Calculated properties

Pd5Se2 [No. 15]; PBEsol+DMFT at 600 K with a fixed double counting; magnetic-ion contribution to the states at the poorer edge of the DMFT gap (0 if there is no gap or a wide band sets it) 0.00 %
K4Ti5(CN2)10 [No. 12], double counting: fixed, bands: pbesol, kelvin: 600; PBEsol+DMFT at 600 K with a fixed double counting; magnetic-ion contribution to the states at the poorer edge of the DMFT gap (0 if there is no gap or a wide band sets it) 0.00 %
Ca2CuNiN2 [No. 136], double counting: fixed, bands: r2scan, kelvin: 600; r2SCAN+DMFT at 600 K with no U on the anions and a fixed double counting; magnetic-ion contribution to the states at the poorer edge of the DMFT gap (0 if there is no gap or a wide band sets it) 0.00 %
Fe6CoPt2 [I4/mmm], u: 6.2, double counting: fixed, bands: r2scan, kelvin: 600; r2SCAN+DMFT at 600 K with U = 6.2 eV and a fixed double counting; magnetic-ion contribution to the states at the poorer edge of the DMFT gap (0 if there is no gap or a wide band sets it) 0.00 %
Y2Fe2GaGe2Si [No. 1], double counting: fixed, bands: pbesol, kelvin: 600; PBEsol+DMFT at 600 K with a fixed double counting; magnetic-ion contribution to the states at the poorer edge of the DMFT gap (0 if there is no gap or a wide band sets it) 0.00 %
Hf4NbC4 [I4/m]; r2SCAN+DMFT at 600 K with a fixed double counting; magnetic-ion contribution to the states at the poorer edge of the DMFT gap (0 if there is no gap or a wide band sets it) 0.00 %
Co7Pd [No. 225], double counting: fixed, bands: r2scan, kelvin: 600; r2SCAN+DMFT at 600 K with a fixed double counting; magnetic-ion contribution to the states at the poorer edge of the DMFT gap (0 if there is no gap or a wide band sets it) 0.00 %
V2GeN [No. 194], double counting: fixed, bands: pbesol, kelvin: 600; PBEsol+DMFT at 600 K with a fixed double counting; magnetic-ion contribution to the states at the poorer edge of the DMFT gap (0 if there is no gap or a wide band sets it) 0.00 %
CrIrO5 [No. 5], double counting: following, bands: pbesol, kelvin: 600; PBEsol+DMFT at 600 K; magnetic-ion contribution to the states at the poorer edge of the DMFT gap (0 if there is no gap or a wide band sets it) 0.00 %
GaV2O6 [P21/c], double counting: following, bands: r2scan, kelvin: 600; r2SCAN+DMFT at 600 K; magnetic-ion contribution to the states at the poorer edge of the DMFT gap (0 if there is no gap or a wide band sets it) 0.00 %
BaSr2Ti2VN6 [No. 11], double counting: following, bands: r2scan, kelvin: 600; r2SCAN+DMFT at 600 K; magnetic-ion contribution to the states at the poorer edge of the DMFT gap (0 if there is no gap or a wide band sets it) 0.00 %
ZrNb2C2 [Immm]; PBEsol+DMFT at 600 K with a fixed double counting; magnetic-ion contribution to the states at the poorer edge of the DMFT gap (0 if there is no gap or a wide band sets it) 0.00 %
Zr4VFe6Al [No. 164], double counting: fixed, bands: r2scan, kelvin: 600; r2SCAN+DMFT at 600 K with a fixed double counting; magnetic-ion contribution to the states at the poorer edge of the DMFT gap (0 if there is no gap or a wide band sets it) 0.00 %
Ca2MnAl3 [No. 194]; PBEsol+DMFT at 600 K with a fixed double counting; magnetic-ion contribution to the states at the poorer edge of the DMFT gap (0 if there is no gap or a wide band sets it) 0.00 %; site-averaged persistent magnetic moment μ_Mn in DMFT 3.28 Bohr magnetons
Mn3C2N [No. 187], double counting: fixed, bands: pbesol, kelvin: 600; PBEsol+DMFT at 600 K with a fixed double counting; magnetic-ion contribution to the states at the poorer edge of the DMFT gap (0 if there is no gap or a wide band sets it) 0.00 %; site-averaged persistent magnetic moment μ_Mn in DMFT 0.36 Bohr magnetons
YFe2Ge2 [No. 139], double counting: fixed, bands: pbesol, kelvin: 600; PBEsol+DMFT at 600 K with a fixed double counting; magnetic-ion contribution to the states at the poorer edge of the DMFT gap (0 if there is no gap or a wide band sets it) 0.00 %